Computed values

C vacancy near the interface of SiO2 on 4H-SiC(1-100), 4-fold Si-coordinated site in 4H-SiC, 5.6 Å away from interface 1 by HSE06 (remark: one site in one model; a metastable level; not converged with the cell's size; an unsure charge correction; this method missed its lab check; includes rebonding) => fixed-geometry -2 → -3 level above the valence-band edge of 4H-SiC 2.81 eV, energy gained by relaxing the defect in charge state -3 from the geometry of charge state -2 0.44 eV, fixed-geometry -3 → -2 level above the valence-band edge of 4H-SiC 1.81 eV, energy gained by relaxing the defect in charge state -2 from the geometry of charge state -3 0.57 eV, mass-weighted distortion ΔQ (-2/-3) 2.1 amu^½ Å